PBE run on PbAgKN2 [P-4m2, #115] finished: minimum optical phonon frequency ω_min at the Γ point (imaginary modes negative) = -49.34 cm^-1
PBEsol run on WHfO5 [Pmma, #51], pressurized to 5 GPa finished: minimum optical phonon frequency ω_min at the Γ point (imaginary modes negative) = -152.8 cm^-1
SevenNet-l3i5 (machine-learned potential) run on CuCoPtNi [Pmmm] finished: minimum optical phonon frequency ω_min at the Γ point (imaginary modes negative) = 99.29 cm^-1
CHGNet 0.3.0 (machine-learned potential) run on rutile NiF2 [P42/mnm], +3% biaxial strain in the (001) plane, other dimensions held finished: minimum optical phonon frequency ω_min at the Γ point (imaginary modes negative) = 69.02 cm^-1